According to r²SCAN+rVV10, Ruddlesden-Popper Sr3Ti2O7 with 2 Al for Ti and 1 O vacancy in 2 formula units (lowest arrangement found, stress-free, space group Cmmm) (remark: not checked against measurements) has an effective coordination number of Ti of 6, a largest titanium shift from the ideal position of 0.02 Å, a mean aluminum–ligand distance of 1.847 Å, a length of the shortest bond to any aluminum atom of 1.791 Å, an effective coordination number of Al of 5 and a largest aluminum shift from the ideal position of 0.27 Å.
At the HSE level, interstitial H near the interface of HfO2/SiO2 on Si(110) (0.1 Å into the amorphous SiO2 from interface 3, the second interface of SiO2 with HfO2, bonded to 1 O at charge +1, bonded to 2 Hf at charge -1) (remark: one site in one model; shallow levels aren't counted) shows a thermodynamically stable charge state with the Fermi level at the Si valence band maximum of 1 e and a charge state of lowest formation energy at the Si conduction band minimum of -1 e.